Simulation summary

Fe4Co2NiIr [P4/mmm] was studied in DFT-r2SCAN, where its magnetic moment equals 2.2 μB per atom.
Within DFT-HSE06, Li4ZnIrO6 [C2] is found to have a magnetic moment of 0.0 μB per atom.